compound, space group, case, measured, functional, remark, result
CdHg₂SeO₆, No. 2, "(001) face, film thickness 13.9 Å", -, HSEsol, -, electron affinity (EA) 5.68 eV
Nb₃Au₂, No. 139, -, -, PBEsol, -, density of electronic states g(E) within roughly 0.4 eV on either side of the Fermi level 0.640 states/eV per atom
Zn₄S₃Te, No. 38, "neutral Te-on-S antisite defect (site 2 of 2), 32-atom cell, chemical potentials of the pure elements", -, r2SCAN+D3(BJ)-ATM+SOC, -, formation energy 1.06 eV
PbMn2Cl6, P-31m, "(10-11) surface, 12.4 Å film", -, HSE12s, -, electron affinity (EA) 3.35 eV
Cr₄BiSe₈, No. 166, "neutral Cr vacancy (site 1 of 2), 26 atoms/cell", -, r2SCAN, -, average displacement of first-nearest-neighbor atoms away from the defect site -0.036 angstrom; largest displacement magnitude among host-lattice atoms 0.320 angstrom
ScSe₂, No. 12, "(001) face, film thickness 10.4 Å", -, PET-OMat-S (machine-learned potential), -, surface energy 0.25 J/m²
CoCuAl2, Fm-3m, "(110) surface, 10.2 Å film", -, r2SCAN, -, mean nearest-neighbour distance 2.460 angstrom; slab thickness between the outermost nuclei 8.341 angstrom; minimum interatomic distance 2.397 angstrom
CsKAs2P, Fmmm, "Ge substituting for As, 1 in 12", -, PBEsol, "doubtful: the moment doesn't fit the electron count, so bands are partly filled on this k-mesh", total spin moment per cell 0.691 μB; highest spin magnetic moment among all atomic sites 0.091 μB
Ti₂Pd₂Sn, No. 166, "(101̄1) face, film thickness 3.7 Å", -, r2SCAN+SOC, -, surface energy 1.75 J/m²
Ba9BiAs2O3, P-3m1, -, -, MACE-MPA-0 (machine-learned potential), doubtful: the cell and its end members may not have kept one structure, "E_mix (ref. Ba₃BiO and Ba₃AsO, both Pm3̄m) 0.369 meV/atom"
MgY₃N, No. 167, "(101̄0) face, film thickness 7.9 Å", -, r2SCAN+D3(BJ), -, surface energy 1.43 J/m²
Ta₅CN₄, No. 187, -, -, r2SCAN, -, density of electronic states g(E) within roughly 0.4 eV on either side of the Fermi level 0.303 states/eV per atom
Zr₂V₃Pt, No. 194, "(101̄0) face, film thickness 4.4 Å", -, r2SCAN, -, vacuum work function 3.40 eV
Rh₂InP, No. 59, "(100) face, film thickness 7.1 Å", -, LDA, -, vacuum work function 4.72 eV
PtNi₂Cu₃, No. 156, "(112̄0) face, film thickness 6.5 Å", -, PBEsol, -, density of electronic states g(E) within roughly 0.2 eV on either side of the Fermi level 1.054 states/eV per atom; electron spin polarization in an energy window around EF -44.90 %; highest spin magnetic moment among all atomic sites 0.687 μB
O3-NaTiS₂, -, -, -, HSE06, -, density of electronic states g(E) within roughly 0.2 eV on either side of the Fermi level 0.514 states/eV per atom; average electron speed at the Fermi level 3.987 10⁵ m/s
LaY4Al5, P4/mmm, -, -, v2-sregTM, -, density of electronic states g(E) within roughly 0.4 eV on either side of the Fermi level 0.453 states/eV per atom
CdHg₆SeTe₆, No. 44, "Hg-site Ga (site 1 of 3), 1 of 12 replaced", -, HSE06, doubtful: it includes the strain energy of another functional's geometry, substitution energy E_sub 0.27 eV
Pd₄Au₃Al, No. 69, -, -, PBEsol, -, mean atomic volume 15.3 Å³ per atom
Hf₂Pt₃Se₅Te₅, No. 1, "neutral Li at an interstitial site, 30 atoms/cell", -, mTASK, -, density of electronic states g(E) within roughly 0.4 eV on either side of the Fermi level 0.311 states/eV per atom
CaTiSb₂, No. 160, "(112̄0) face, film thickness 4.0 Å", -, MGGAC, -, electron affinity (EA) 3.88 eV
V₃S₄, No. 176, "vanadium-site Ti, 1 of 12 replaced", -, r2SCAN, -, substitution energy E_sub -1.06 eV
BaIrRhB₂, No. 119, "(100) face, film thickness 7.8 Å", -, MS-B86bl, -, vacuum work function 3.51 eV
ZnReF₆, No. 148, "(112̄0) face, film thickness 5.2 Å", -, vdW-DF-cx+U+SOC, -, highest spin magnetic moment among all atomic sites 2.301 μB; highest atom-resolved orbital moment mL in absolute value 0.160 μB
Ir₄InSe₈, No. 216, "(001) face, film thickness 5.3 Å", -, PBEsol, -, surface energy 0.46 J/m²
Hf₄AuGeN₂, No. 187, "neutral Ge vacancy, 32 atoms/cell", -, WC, -, density of electronic states g(E) within roughly 0.4 eV on either side of the Fermi level 0.439 states/eV per atom
monoclinic Cu₂SiS₃, -, "Si-site Bi, 1 of 6 replaced", -, HSE06, doubtful: it includes the strain energy of another functional's geometry, substitution energy E_sub 2.59 eV
Ti₂CuAl, No. 156, "neutral Al vacancy (next to 6 Al, 3 Cu and 3 Ti), 32 atoms/cell", -, HSE06, -, density of electronic states g(E) within roughly 0.4 eV on either side of the Fermi level 0.643 states/eV per atom
ZrCu₂Ga, No. 194, "Zr-site Nb, 1 of 8 replaced", -, BEEF-vdW, -, substitution energy E_sub 1.14 eV
V, Fd-3m, "(001) surface, 6.3 Å film", "V (bcc, Im-3m): mean surface energy = 2.5 J/m²", vdW-DF, doubtful: it includes the strain energy of another functional's geometry, surface energy 2.59 J/m²
LaRuGe, No. 129, "neutral Ru vacancy, 24-atom cell, chemical potentials of the pure elements", -, PET-MAD-S 1.6 (machine-learned potential), -, formation energy 1.09 eV
V2WB6, P6/mmm, "(10-10) surface, 4.5 Å film", -, r2SCAN, -, calculated electronic band gap 0.00 eV